First-principles data

| Formula | Space group | Theory | Calculated electronic band gap [eV] |
|---|---|---|---|
| ordered ZnTe<sub>0.8</sub>S<sub>0.2</sub> | P3m1 | r²SCAN+rVV10 | 0.79 |